Computed values

AlCrTaC, (10-10) slab, ~8 Å thick, indexed on the ordered crystal's axes, outermost Al replaced by Zr by DFT-PBEsol -> electronic density of states near the Fermi level (within about 0.2 eV) 0.789 states/eV per atom, degree of spin polarisation around EF 2.35 %
Mo2Nb6Hf, (001) slab, ~9 Å thick, indexed on the ordered crystal's axes, outermost Nb replaced by Ti by DFT (LDA) -> electronic density of states near the Fermi level (within about 0.2 eV) 0.980 states/eV per atom
Zr6Ru5Pd (space group Immm), (001) surface, 20.7 Å film by DFT-HSE06 -> electronic density of states near the Fermi level (within about 0.2 eV) 0.544 states/eV per atom
tetragonal Pt2TaMg (space group P4/mmm), (1 1 0)-oriented surface, thickness t = 6.1 Å by DFT-r2SCAN (remark: doubtful) -> electronic density of states near the Fermi level (within about 0.2 eV) 0.561 states/eV per atom
hexagonal CoWGe (space group P-62m), (10-10)-oriented surface, thickness t = 20.7 Å by DFT-PBEsol -> electronic density of states near the Fermi level (within about 0.2 eV) 1.086 states/eV per atom, degree of spin polarisation around EF -18.63 %, largest local spin magnetic moment μ_spin 0.935 μ_B
tetragonal NbGeAs (space group P4/nmm) by TASK -> electronic density of states near the Fermi level (within about 0.2 eV) 0.262 states/eV per atom
PtSn4-type Sn4Ir, (0 1 0)-oriented surface, thickness t = 5.7 Å by DFT-r2SCAN (remark: doubtful) -> electronic density of states near the Fermi level (within about 0.2 eV) 0.568 states/eV per atom
hexagonal GaIrFe (space group P-62m), (10-10)-oriented surface, thickness t = 16.4 Å by DFT (LDA) -> electronic density of states near the Fermi level (within about 0.2 eV) 0.793 states/eV per atom, degree of spin polarisation around EF -24.81 %, largest local spin magnetic moment μ_spin 2.714 μ_B
hexagonal ZnYMg (space group P-62m) by DFT-r2SCAN -> electronic density of states near the Fermi level (within about 0.2 eV) 0.689 states/eV per atom
Ta2AuAl (space group P4/mmm) by BEEF-vdW -> electronic density of states near the Fermi level (within about 0.2 eV) 0.547 states/eV per atom, average Fermi velocity 3.984 10⁵ m/s, Voigt–Reuss–Hill shear modulus 71.93 GPa, Young's modulus (Voigt–Reuss–Hill average) 189.4 GPa, elastic constant C11 320.8 GPa, elastic constant C12 77.35 GPa
RuRh3Co2 (space group P3m1), (11-20) surface, 7.9 Å film by DFT-r2SCAN -> electronic density of states near the Fermi level (within about 0.2 eV) 1.207 states/eV per atom, degree of spin polarisation around EF -6.45 %, largest local spin magnetic moment μ_spin 2.196 μ_B
Nb3Pd (space group Cmmm) by TASK -> electronic density of states near the Fermi level (within about 0.2 eV) 0.769 states/eV per atom, average Fermi velocity 5.092 10⁵ m/s
TiTa6Nb2 (space group P-3m1), (0001) surface, 17.0 Å film by HSEsol -> electronic density of states near the Fermi level (within about 0.2 eV) 1.159 states/eV per atom
KRh2P2 (space group I4/mmm), (101) surface, 3.7 Å film by r2SCAN+SOC -> electronic density of states near the Fermi level (within about 0.2 eV) 0.886 states/eV per atom
monoclinic SnAg5Au6 (space group C2/m), (0 1 0)-oriented surface, thickness t = 13.1 Å by EV93 -> electronic density of states near the Fermi level (within about 0.2 eV) 0.280 states/eV per atom
rhombohedral CuAu3 (space group R-3m), (10-10)-oriented surface, thickness t = 8.2 Å by DFT-r2SCAN -> electronic density of states near the Fermi level (within about 0.2 eV) 0.292 states/eV per atom
tetragonal Au5Ti3 (space group P4/mmm) by DFT-PBEsol -> electronic density of states near the Fermi level (within about 0.2 eV) 0.832 states/eV per atom, degree of spin polarisation around EF -7.70 %, elastic constant C11 180.1 GPa, elastic constant C12 180.4 GPa, elastic constant C13 137.8 GPa, elastic constant C33 259.6 GPa
tetragonal Al4Ni2PtRu (space group P4mm) by DFT-HSE06 -> electronic density of states near the Fermi level (within about 0.2 eV) 0.231 states/eV per atom
tetragonal Al3Cu2Ni (space group P4/mmm) by vdW-DF3-opt1 -> electronic density of states near the Fermi level (within about 0.2 eV) 0.229 states/eV per atom
Zr3TiTe8 (space group R-3m), sheet, 2 layers by HSE06+D3(BJ) (remark: doubtful) -> electronic density of states near the Fermi level (within about 0.2 eV) 0.131 states/eV per atom
tetragonal AlCoY2 (space group P4/mmm), (1 1 0)-oriented surface, thickness t = 9.6 Å by DFT-r2SCAN -> electronic density of states near the Fermi level (within about 0.2 eV) 0.642 states/eV per atom, degree of spin polarisation around EF -15.75 %, largest local spin magnetic moment μ_spin 1.645 μ_B
trigonal AlFe2 (space group P-3m1), (0001)-oriented surface, thickness t = 12.7 Å by DFT-PBEsol -> electronic density of states near the Fermi level (within about 0.2 eV) 0.688 states/eV per atom, degree of spin polarisation around EF -23.35 %, largest local spin magnetic moment μ_spin 2.368 μ_B, spin-orbit-induced magnetic anisotropy energy (positive for an easy axis) -0.044 meV/atom, μ_orb of the most magnetic element 0.050 μ_B
AuSn2Bi (space group R3m), (11-20) surface, 8.5 Å film by DFT-PBEsol (remark: doubtful) -> electronic density of states near the Fermi level (within about 0.2 eV) 0.629 states/eV per atom
Al2MnV, (110) slab, thickness ≈ 12 Å, Ga substituted for the outermost Al by DFT-r2SCAN (remark: doubtful) -> electronic density of states near the Fermi level (within about 0.2 eV) 0.328 states/eV per atom, degree of spin polarisation around EF -4.77 %, largest local spin magnetic moment μ_spin 3.417 μ_B
rhombohedral Sn2VSe6 (space group R-3), 2D sheet, layer number N = 1 by DFT (LDA) (remark: doubtful: the cells may differ in a second way, such as a distortion that only some of them made, so their differences needn't come from the stated change) -> electronic density of states near the Fermi level (within about 0.2 eV) 0.491 states/eV per atom
ZrIrGa2 (space group Cmcm) by N12 -> electronic density of states near the Fermi level (within about 0.2 eV) 0.434 states/eV per atom
tetragonal Cu2Au (space group I41/amd), (0 0 1)-oriented surface, thickness t = 17.2 Å by DFT-PBEsol (remark: doubtful) -> electronic density of states near the Fermi level (within about 0.2 eV) 0.371 states/eV per atom
SrMgAg2In2 (space group P-3m1), (11-20) surface, 9.4 Å film by DFT-r2SCAN (remark: doubtful) -> electronic density of states near the Fermi level (within about 0.2 eV) 0.562 states/eV per atom
rhombohedral Ga2Zn2SrBa2 (space group R-3m) by DFT-PBEsol -> electronic density of states near the Fermi level (within about 0.2 eV) 0.871 states/eV per atom, Voigt–Reuss–Hill shear modulus 9.02 GPa, Young's modulus (Voigt–Reuss–Hill average) 23.18 GPa, elastic constant C11 47.57 GPa, elastic constant C12 6.15 GPa, elastic constant C13 12.78 GPa
hexagonal InCu (space group P6/mmm) by TM -> electronic density of states near the Fermi level (within about 0.2 eV) 0.340 states/eV per atom
tetragonal Cu4Ag (space group I4/mmm), (1 1 0)-oriented surface, thickness t = 7.5 Å by DFT-PBEsol (remark: doubtful) -> electronic density of states near the Fermi level (within about 0.2 eV) 0.347 states/eV per atom
Pd4Au4Ag (space group I4/mmm), (100) surface, 8.4 Å film by DFT-PBEsol -> electronic density of states near the Fermi level (within about 0.2 eV) 0.924 states/eV per atom